HfTiNb2Ge2 [I4mm]
functional: PET-MAD-S 1.6 (machine-learned potential)
E$_{form}$: -0.63 eV per atom